{"formula": "hexagonal lanthanum oxide", "sg": "P-3m1", "case": "La-site Fe, charge +2, spin 7/2, about Cs symmetry, nucleus: La with 7 O at 2.34 to 2.72 Å, 3.41 Å from the atom with the most spin, mean of 2 alike", "xc": "hybrid DFT (HSE06)", "remark": "hardly checked against measurements for such a metal; the isotropic part lacks core polarization", "A_iso(¹³⁹La) [MHz]": 4.03, "lanthanum-139 axial hyperfine parameter b (with A∥ = a + 2b) [MHz]": 0.54}